First-principles data

Compound & Symmetry & System & Functional & Remark & Result \\
\hline
HfO2(-111) (monoclinic, hydroxylated, 2.3 terminal OH nm⁻² + 2.3 bridging OH nm⁻²) & - & O atom (bonded to C and Al, and to Hf of the surface) of intact adsorbed AlMe2(OiPr), coverage 0.76 per nm² & PBEsol ΔSCF on r2SCAN+rVV10 geometries & its lab check passed, but had no case like this & O 1s binding energy (referenced to the vacuum level of the adsorbate-free surface, calibrated to one measured line) 536.45 eV; O 1s core-level shift with respect to the substrate line 1.10 eV \\
Al2O3(0001) (α phase, clean surface) & - & Cl atom (bonded to Al, and to Al of the surface; one of 3 alike) of intact adsorbed AlCl3, coverage 0.73 per nm² & PBEsol ΔSCF on r2SCAN+rVV10 geometries & its lab check passed, but had no case like this & Cl 2p3/2 binding energy (referenced to the vacuum level of the adsorbate-free surface, calibrated to one measured line) 204.99 eV \\
Ge-substituted GaAs (F-43m, 3.12% Ge occupancy on the Ga site, 6.9×10²⁰ cm⁻³) & - & periodic array of neutral dopants, at the undoped r2SCAN lattice & r2SCAN meta-GGA & not checked against measurements & Δ_SOC(E_F − E_C) for the undoped host with rigid bands at the same electron concentration n -0.001 eV \\
oxygen vacancy complexed with chlorine in the vicinity of the interface of amorphous Al2O3 with bixbyite-type In2O3(001) & - & 1.2 Å into the amorphous Al2O3 from interface 1 & HSE06 hybrid DFT & one site in one model; a lower structure may be missing; not checked against measurements & binding energy with respect to free atomic chlorine (positive if bound) for E_F at the valence band edge of bixbyite-type In2O3 0.47 eV; energy gain on capture of a neutral Cl atom from vacuum (Fermi level at the gap centre of In2O3 in the bixbyite structure, positive if exothermic) 1.77 eV; E_bind(Cl) (isolated-atom reference, exothermic positive, E_F = E_CBM of bixbyite In2O3) 3.07 eV \\
VI3⁺ formation from gas-phase VI4 (e⁻ + VI4 → VI3⁺ + I + 2e⁻) & - & - & r2SCAN-D4//ωB97X-D3(BJ) & not checked against measurements; includes a large, rough spin-orbit shift & thermochemical threshold E_th(0 K) 10.17 eV \\
reaction ZnCl(OSiH3)(g) + e⁻ → ZnCl(g) + SiH3O⁻(g) & - & - & CCSD(T)//ωB97X-D3(BJ) & not checked against measurements & thermochemical threshold E_th(0 K) 1.35 eV \\
InGaZnO4 (indium gallium zinc oxide) & P2/m, #10 & Co_{Ga}, Ga and Zn ordered in rows, charge +1, spin 3/2, about Cs symmetry, nucleus: Zn with 4 O at 1.97 to 2.01 Å, 3.36 Å from the atom with the most spin, mean of 2 alike & DD-PBE0 on HSE06 geometries & the ground state is unsure; the sign means little, as η is near 1 & ⁶⁷Zn electric quadrupole coupling e²qQ/h 8.79 MHz \\
InP (indium monophosphide) & F-43m, #216 & Si replacing P at the coherent twin interface with (111) twin plane, a rotation twin, charge -1, relative to its site in the bulk on the polar fault's lower-energy side & PBEsol on rescaled r2SCAN geometries (VASP) & not checked against measurements; uncertain by about 0.005 eV from the potential step across the fault & site energy ΔE in a hexagonal (h) stacking environment, 1.3 Å from the centre of the planar defect towards the cation-terminated face 0.023 eV; relative energy of the site in a cubic-stacked layer 2.1 Å from the fault centre towards the anion-terminated face 0.006 eV \\
a-In–Ga–Zn–O with cation ratio In:Ga:Zn = 1:3:6 & - & Zn atom (bonded to 4 O; 2.75 Å from the defect) at interstitial H (charge -1; as a hydroxyl; nearest metals Zn at 2.4 Å, Zn at 2.4 Å, In at 2.6 Å, Zn at 2.7 Å and Zn at 2.7 Å) & r2SCAN meta-GGA & such values missed their lab check; a learned potential made the glass; metals trap two of the electrons, and in HSE06 such forms are almost never as stable as charge +1 & ⁶⁷Zn NMR quadrupolar coupling parameter C_Q 25.2 MHz; asymmetry parameter η of the electric field gradient tensor 0.44 \\
CF2 on hydroxylated wurtzite-phase ZnO(0001) carrying 5.6 μ-OH groups per nm² & - & coverage 0.92 per nm², intact & r2SCAN+rVV10 & the slab has an unscreened polarization field; at best metastable, as a reacted form is lower in r2SCAN+rVV10; a bond of the surface opens & surface distortion energy 1.74 eV; ΔE_def of the adsorbate 0.85 eV; E_int between the deformed adsorbate and surface -5.14 eV; nonlocal correlation contribution to the adsorption energy (dispersion) -0.22 eV; change in vibrational zero-point energy (ZPE) due to adsorption 0.08 eV; top harmonic vibrational wavenumber of the adsorbate 1189 cm^-1 \\
ZrN (zirconium(III) nitride) & Fm-3m, #225 & vacancies created by randomly removing N atoms, 5.8 per 100 lattice sites, or 12% of the N sites & DFT (PBEsol) & - & DOS at E_F 0.35 states/(eV atom) \\
Nb3Te4 & P63/m, #176 & r2SCAN structure & PBEsol + Boltzmann transport with a constant mean free path & the same calculation in r2SCAN missed its lab check; without dispersion, so weakly bound layers or chains may lie too far apart; a component's sign depends on the scattering that is assumed; so anisotropic that a polycrystal's value can lie far from the mean & initial slope dρ_H/dB of the ordinary Hall resistivity for B ∥ a at 295 K (negative if electron-like) -0.821 ×10⁻¹⁰ m³/C; ordinary Hall resistivity per unit field ρ_H/B at 295 K for weak B along c (negative for electron-like conduction) 112 ×10⁻¹⁰ m³/C; orientationally averaged weak-field ordinary Hall coefficient at 295 K 36.7 ×10⁻¹⁰ m³/C \\